formula & case & functional & remark & result \\
\hline
HN(CH3)2 adsorbed on Hf/N-terminated HfN(100) & - & r2SCAN+rVV10//rev-vdW-DF2 & the same calculation in rev-vdW-DF2 missed its lab check; the program warned about an electronic state & adsorption energy, with more negative values meaning stronger binding -1.36 eV; E_form (ref. CH4(g), NH3(g), H2(g)) 0.75 eV \\
CH3CHCH2(ads) on Mo(111) & - & r2SCAN+rVV10//rev-vdW-DF2 & the same calculation in rev-vdW-DF2 missed its lab check & adsorption energy, with more negative values meaning stronger binding -1.77 eV; reaction energy of formation from gaseous CH4 and gaseous H2 1.40 eV \\
atomic O on rutile SnO2(110) with no coadsorbates & θ = 0.78 nm⁻² & HSE06-D3//r2SCAN+rVV10 & not checked against measurements; depends on the slab's thickness & Ead (negative values indicate attraction to the surface) -2.00 eV; adsorption energy using one-half the total energy of free O2 as the zero 0.71 eV \\
HF adsorbed on Si0.5Ge0.5(100)-(2×1), with one H on each dimer atom & coverage 0.82 per nm², intact & HSE06-D3//r2SCAN+rVV10 & not checked against measurements; one random arrangement of the alloy & Ead (negative values indicate attraction to the surface) -0.19 eV \\
PhEt adsorbed on bare Cu(111) & adsorbed without dissociation, 0.67/nm² & r2SCAN+rVV10 & this method missed its lab check & Ead (negative values indicate attraction to the surface) -1.05 eV \\
trifluoroacetylacetone (enol) adsorbed on Si(100)-(2×1), with one OH and one H on each dimer, and every OH on the same side of the row & coverage 0.85 per nm², intact & ωB97M-V//r2SCAN+rVV10 & not checked against measurements; at best metastable, as a reacted form is lower in r2SCAN+rVV10 & Ead (negative values indicate attraction to the surface) -0.72 eV \\
Ga(tBu)3 adsorbed on hydroxylated α-Al2O3(0001), with 15.3 bridging OH per nm² & adsorbed without dissociation, 0.73/nm² & ωB97M-V//r2SCAN+rVV10 & not checked against measurements & Ead (negative values indicate attraction to the surface) -1.00 eV \\
CF2/MgO(100), clean surface & adsorbed without dissociation, 0.71/nm² & ωB97M-V//r2SCAN+rVV10 & not checked against measurements; at best metastable, as a reacted form is lower in r2SCAN+rVV10 & Ead (negative values indicate attraction to the surface) -1.54 eV \\
MoCl5 adsorbed on the Ru(0001)(2×2)-O surface with O in hcp hollows at 1/4 ML & adsorbed without dissociation, 0.99/nm² & rev-vdW-DF2 & not checked against measurements; at best metastable, as a reacted form is lower in r2SCAN+rVV10 & Ead (negative values indicate attraction to the surface) -3.67 eV \\
EtSH adsorbed on bare TiN(111), ending in Ti & coverage 1.08 per nm², intact & vdW-DF2 & the same calculation in r2SCAN+rVV10 missed its lab check; at best metastable, as a reacted form is lower in r2SCAN+rVV10 & Ead (negative values indicate attraction to the surface) -1.42 eV \\
NH2 adsorbed on bare Ti(0001) & coverage 0.84 per nm², intact & r2SCAN+rVV10 & this method missed its lab check; the slab's magnetism is unchecked; the slab's magnetism is probably much exaggerated; at best metastable, as a reacted form is lower in r2SCAN+rVV10 & Ead (negative values indicate attraction to the surface) -4.20 eV \\
Si2Cl6 on dehydrated amorphous SiO2 with strained, exposed Si and 1.4 free OH/nm² & adsorbed without dissociation, 0.69/nm² & ωB97M-V//r2SCAN+rVV10 & the same calculation in r2SCAN+rVV10 missed its lab check; one small patch, and a learned potential made the glass; the surface is metastable, as it has a lower form; at best metastable, as a reacted form is lower in r2SCAN+rVV10 & Ead (negative values indicate attraction to the surface) -0.84 eV \\
dicobalt hexacarbonyl tert-butylacetylene adsorbed on bare Ir(111) & adsorbed without dissociation, 0.63/nm² & r2SCAN+rVV10 & this method missed its lab check; at best metastable, as a reacted form is lower in r2SCAN+rVV10 & Ead (negative values indicate attraction to the surface) -1.42 eV \\
AlMe3 adsorbed on GaN(0001), with NH2 on three in four of the top Ga atoms and NH3 on the rest & adsorbed without dissociation, 0.95/nm² & HSE06-D3//r2SCAN+rVV10 & not checked against measurements; the slab has an unscreened polarization field; counts from the monomer, though the vapour can be largely dimers & Ead (negative values indicate attraction to the surface) -1.17 eV \\
Rh(acac)3 adsorbed on Rh(111) precovered with 5.7 CO per nm² & 1.57 nm² cell, acac: acetylacetonate & RPBE//rev-vdW-DF2 & the same calculation in rev-vdW-DF2 missed its lab check on clean surfaces & adsorption energy, with more negative values meaning stronger binding 2.77 eV; weakening of adsorption relative to the clean surface (positive if weaker) 1.22 eV \\
H2O on fluorinated β-Ga2O3(010) (2.9 terminal F and 8.7 bridging F per nm²) & adsorbed without dissociation, 0.73/nm² & r2SCAN+rVV10 & not checked against measurements; the surface is metastable, as it has a lower form & Ead (negative values indicate attraction to the surface) -1.72 eV \\
Hf(NEt2)4 adsorbed on hydroxylated monoclinic HfO2(-111), with 2.3 terminal OH and 2.3 bridging OH per nm² & adsorbed without dissociation, 0.57/nm² & RPBE-D3//r2SCAN+rVV10 & not checked against measurements; at best metastable, as a reacted form is lower in r2SCAN+rVV10 & Ead (negative values indicate attraction to the surface) -1.41 eV \\
adsorbed TaCl5 on β-Si3N4(0001) with surface densities of 6.0 nm⁻² NH2 and 6.0 nm⁻² NH & adsorbed without dissociation, 0.67/nm² & ωB97M-V//r2SCAN+rVV10 & not checked against measurements; a bond of the surface opens & Ead (negative values indicate attraction to the surface) -1.70 eV \\
NH3 adsorbed at the bare (101) facet of anatase-phase TiO2 & adsorbed without dissociation, 0.86/nm² & r2SCAN+rVV10 & - & Ead (negative values indicate attraction to the surface) -1.30 eV \\
H2O on the silicon-terminated (021) surface of C49-phase TiSi2 (lattice parameters a < c < b) & - & optB88-vdW//rev-vdW-DF2 & the same calculation in rev-vdW-DF2 missed its lab check & adsorption energy, with more negative values meaning stronger binding -0.39 eV \\
SiMe3(NMe2) adsorbed on bare RuO2(110) & adsorbed without dissociation, 0.85/nm² & vdW-DF2 & the same calculation in r2SCAN+rVV10 missed its lab check; at best metastable, as a reacted form is lower in r2SCAN+rVV10 & Ead (negative values indicate attraction to the surface) -1.36 eV \\
W(CO)6 adsorbed on the bare (0001) facet of Co & adsorbed without dissociation, 1.19/nm² & rev-vdW-DF2 & the same calculation in r2SCAN+rVV10 missed its lab check; at best metastable, as a reacted form is lower in r2SCAN+rVV10 & Ead (negative values indicate attraction to the surface) -2.51 eV \\
Si2H6 adsorbed on unsupported graphene & adsorbed without dissociation, 0.77/nm² & r2SCAN+rVV10 & not checked against measurements & Ead (negative values indicate attraction to the surface) -0.28 eV \\
CO2 adsorbed on Si-terminated NiSi2(111) & - & RPBE//rev-vdW-DF2 & the same calculation in rev-vdW-DF2 missed its lab check & adsorption energy, with more negative values meaning stronger binding 0.54 eV; E_form (ref. H2O(g), CH4(g), H2(g)) 2.56 eV \\